the gas-phase ligand exchange RuF5 + GeH4 → RuHF4 + GeH3F by r2SCAN-D4//ωB97X-D3(BJ) (remark: not checked against measurements) → ΔH_r(T = 298 K) -114.0 kJ mol⁻¹
amorphous GaZnO_x (Ga/Zn = 2/1), O atom (bonded to 2 Ga and 1 Zn; 2.60 Å from the defect) at interstitial H (charge -1; as a hydroxyl; nearest metals Zn at 2.4 Å, Ga at 2.4 Å, Ga at 2.4 Å, Zn at 2.5 Å and Ga at 2.6 Å) by LAK on r2SCAN geometries (remark: such values missed their lab check; a learned potential made the glass; metals trap two of the electrons; includes a lasting rearrangement of the glass) → ¹⁷O C_Q 4.51 MHz